DFT results

barium metal, (0001) thin film, ~14 Å thick; PBEsol; density of states within about 0.2 eV of the Fermi energy 1.782 states/eV per atom